Simulation summary

## TaHf₅N₆ [P2/m]
PET-OMat-S (machine-learned potential) results
bulk modulus: 268 GPa

## In3B5C [Amm2]
RPBE results
density of states N(E) averaged over approximately EF ± 0.2 eV: 0.239 states/eV per atom

## Al₂AgMn [P4/mmm]
r2SCAN results
density of states N(E) averaged over approximately EF ± 0.2 eV: 0.361 states/eV per atom
average band velocity magnitude at EF: 6.027 10⁵ m/s
spin polarization around the Fermi energy: 3.87 %
largest local magnetic moment (spin contribution): 2.834 μ_B

## K₃ClBr₂ [P6̄m2]
PBEsol results
V/N: 34 Å³ per atom

## tantalum pentoxide [Cmmm], -2% uniaxial strain along [010]
PBE results
longest center-to-vertex distance in the Ta coordination polyhedron: 2.184 angstrom
average lateral strain: 0.565 %

## Zn₃CSe [R32]
rev-vdW-DF2 results
ΔEf: 0.2 eV atom⁻¹

## ordered AlP₀.₅Sb₀.₅ [P3m1], -1% uniaxial strain along [11-20]
r2SCAN results
conduction-band effective mass: 0.18 m₀

## Ti2Pt2S4Te3Se, sheet, on the lattice of Sn2Pt2S4Te3Se
PBEsol results
remark: doubtful
work function Φ: 5.0 eV